First-principles data

a Ga vacancy near the interface of Si3N4 on the polar faces of Al0.25Ga0.75N, 3.9 Å into the Al0.25Ga0.75N from interface 2, the N face, (000-1), of Al0.25Ga0.75N against Si3N4, at a site bonded to 4 N, Fermi level at the VBM of Al0.25Ga0.75N, against α-Ga by hybrid DFT (HSE06) (remark: one site in one model; a nearby site is lower; a lower state of another sort isn't counted; a hybrid's energy for a metal is a doubtful reference; not checked against measurements) => formation energy (charge -1) 9.25 eV
adsorbate-free W (110) facet, surface W atom (bonded to 10 W, and to O of the adsorbate; 0.1 Å above the adsorbate-free surface's top heavy atom; one of 3 alike) beside intact adsorbed CF3COOH, θ = 0.88 nm⁻² by RPBE ΔSCF on r²SCAN+rVV10 geometries (remark: its lab check passed, but had no case like this) => core-level W 4f7/2 binding energy (from the Fermi level, calibrated to one measured line) 31.40 eV, core-level W 4f7/2 binding-energy shift (relative to the substrate's own line) 0.00 eV
β-Ga2O3 in C2/m, Ca on Ga's site next to a vacancy of O, charge +1, on the Ga site with 4 O at 1.84 to 1.87 Å, the O site with 3 Ga at 1.84 to 1.94 Å and the Ga site with 6 O at 1.94 to 2.07 Å, atom: O with 2 Ga at 1.80 to 1.89 Å and 1 Ca at 2.17 Å, 2.2 Å from the defect by PBEsol ΔSCF on r²SCAN geometries (remark: such values missed their lab check) => core-level O 1s binding-energy shift (relative to the same site in the perfect crystal) -0.44 eV, core-level O 1s binding-energy shift (relative to the mean over O's sites in the perfect crystal) -0.66 eV
free-standing 1H-MoSe₂ monolayer with one top-face Se monovacancy and a single Ar atom on the sheet by HSE06-D3(BJ) on r²SCAN+rVV10 geometries (remark: r2SCAN+rVV10 missed its lab check on the few such cases measured; bonds of the sheet break open; new bonds form within the sheet; partly strain, at r2SCAN+rVV10's lattice constant) => energy relative to the free gas (at the transition state for passing through) 7.53 eV, barrier to pass through the sheet from its physisorption well on the upper side 7.72 eV
α-cristobalite SiO₂(101) surface with 4.9 single silanol groups per nm², band of the bend of CH bonded to two C and Ru (the 2nd highest in wavenumber of 5 such; one mode per cell) at the reacting site before the step O-Ru(C5H5)* + H2O + H2O → O-Ru(OH)* + CpH + H2O (earlier: RuCp2 binds at O-H and loses Cp as CpH), 1.6 nm² supercell by rev-vdW-DF2 (remark: not checked against measurements) => infrared intensity (per cell, field normal to the surface) 0.0 km/mol
amorphous Ga-Zn oxide (Ga:Zn = 2:1), Ga atom (with a share of the trapped electrons; neighbours O at 1.83, 1.89 and 1.90 Å; nearest metal Ga at 2.47 Å; 1.27 Å from the defect) at an O vacancy with one H 3.5 Å away (charge -1; as H on metal; the missing O was bonded to 2 Ga and 1 Zn; the metals nearest to the vacant site are Ga at 1.3 Å, Ga at 1.8 Å, Zn at 2.1 Å, Ga at 3.2 Å and Ga at 3.5 Å) by HSE06 ΔSCF on r²SCAN geometries (remark: not checked against measurements; a learned potential made the glass; metals trap two of the electrons; without the cell's charged background, about 0.2 eV higher per unit of positive charge) => core-level Ga 2p binding-energy shift (relative to its element's mean in the defect-free film) -0.98 eV
reaction Rh(Me-amd)(CO)2* → Rh(CO)2* + Me-amd* on Rh(111) precovered with 7.6 CO per nm², 1.57 nm² cell, Me-amd: N,N'-dimethylacetamidinate by harmonic transition-state theory on optB88-vdW//rev-vdW-DF2 (remark: the same calculation in rev-vdW-DF2 missed its lab check on clean surfaces' barriers; any barrier to entering the layer is left out; may be too fast, as any rise to the separated fragments isn't counted) => log10 of the reaction probability per collision from the gas (300 °C, if the layer doesn't block it) 0.0
Ni in Fm-3m, free-standing 0.61 nm diameter [110] nanowire, 7 atoms per repeat by DFT-PBEsol => density of states at the Fermi level 2.74 states/(eV atom)
GaN, Nb_Ga, q = +1, S = 1/2, approximately C1 symmetry by DD-PBE0 on HSE06 geometries => net spin on all the Ga atoms 0.09 electrons, net spin on all the N atoms 0.17 electrons, net spin on all the Nb atoms 0.74 electrons
an NbOI2-type monolayer of TaOClI (Cl and I on alternate bridges, with the metals paired across Cl), in a form with no polar shift, on the polar form's lattice by DFT (r2SCAN) (remark: not checked against measurements; it has no polar well) => energy relative to the polar form 0.0 meV per 8-atom cell
Ge, Znᵢ, at the measured lattice, charge +1, spin 1/2, about Td symmetry, nucleus: Ge with 4 Ge at 2.44 to 2.45 Å, 8.5 Å from the atom with the most spin, mean of 12 alike by r²SCAN on HSE06 geometries (remark: probably depends on the cell's size) => net spin on the atom (in its Voronoi cell) 0.003 electrons
α-Al2O3 in R-3c, C on O's site next to Ca on Al's site, charge 0, spin 1/2, about C1 symmetry, nucleus: Al with 5 O at 1.85 to 1.99 Å and 1 C at 2.14 Å, 2.14 Å from the atom with the most spin by PBEsol on HSE06 geometries (remark: this charge is never the stable one; the isotropic part lacks core polarization) => isotropic ²⁷Al hyperfine coupling a 71.8 MHz, axial ²⁷Al hyperfine coupling b (A∥ = a + 2b) 7.67 MHz